{"formula": "Mg4Mn3Ga3Ge2", "sg": "P-6m2, no. 187", "xc": "DFT (r2SCAN)", "mean atomic volume [Å3/atom]": 18}
{"formula": "ZrRu2O7", "sg": "C2/c", "xc": "r²SCAN+rVV10", "mean atomic volume [Å3/atom]": 11}
{"formula": "CdMoN2", "sg": "P63/mmc, no. 194", "xc": "DFT (r2SCAN)", "mean atomic volume [Å3/atom]": 11}
{"formula": "YFeOs", "sg": "P4122", "xc": "DFT (r2SCAN)", "mean atomic volume [Å3/atom]": 17}
{"formula": "MgMnScO4", "sg": "P212121, no. 19", "xc": "r²SCAN+U", "mean atomic volume [Å3/atom]": 11}
{"formula": "Mn4Si", "sg": "Pm-3m, no. 221", "xc": "DFT (r2SCAN)", "mean atomic volume [Å3/atom]": 18}
{"formula": "Ca4AuSb3", "sg": "C2/c, no. 15", "xc": "r²SCAN+rVV10", "mean atomic volume [Å3/atom]": 32}
{"formula": "Ga(CO3)F", "sg": "P21/c, no. 14", "xc": "DFT (r2SCAN)", "mean atomic volume [Å3/atom]": 12}
{"formula": "Y4GaN5", "sg": "Pmn21, no. 31", "xc": "DFT (r2SCAN)", "mean atomic volume [Å3/atom]": 14}
{"formula": "Ca2TcSiO6", "sg": "P21/c, no. 14", "xc": "hybrid DFT (HSE06)", "mean atomic volume [Å3/atom]": 10}
{"formula": "MgCoCu", "sg": "P-4m2", "xc": "DFT (r2SCAN)", "mean atomic volume [Å3/atom]": 14}
{"formula": "La2SnO5", "sg": "Pnma, no. 62", "xc": "r²SCAN+rVV10", "mean atomic volume [Å3/atom]": 16}